Computed values

- Br1 Cl1 I2 K2 Mg1 (Immm): DFT (PBEsol) transverse acoustic velocity vT in polycrystalline form 1.578 km s⁻¹, θD^el 163.6 K
- NaAlSe2 (C2): DFT (PBEsol) transverse acoustic velocity vT in polycrystalline form 1.238 km s⁻¹, θD^el 124.8 K